Computed values

Calculations on a bilayer of α-In2Se3-type In2Te3 (fourfold side up) on α-In2Se3-type In2Te3 (fourfold side down) with its upper layer shifted 5/12 of the cell's long diagonal from AbBcA AcBbA stacking (sites lettered from the bottom, anions in capitals, AbBcA BaCcB is at 1/3) with r²SCAN+rVV10 (remark: not checked against measurements; a layer's own planes slip at some shifts, so it may keep its form only by symmetry) yield a relative stacking energy (AbBcA BaCcB set to zero) of 12.85 meV per unit cell, an interlayer gap Δz between the interfacial atomic planes of 3.285 Å and a potential step (top vacuum minus bottom vacuum) of 51.5 mV.